Ag2ZnGeSe4 (I-42m)
functional: hybrid DFT (HSE06)
heat of formation: -0.4 eV/atom

NaInTe2 (I4/mcm, No. 140)
functional: DFT (r2SCAN)
heat of formation: -0.7 eV/atom

ZrNbC2 (Fd-3m, No. 227)
functional: DFT (r2SCAN)
heat of formation: -0.8 eV/atom

Ti7V8SiO28 (P1, No. 1)
functional: r²SCAN+U
heat of formation: -2.9 eV/atom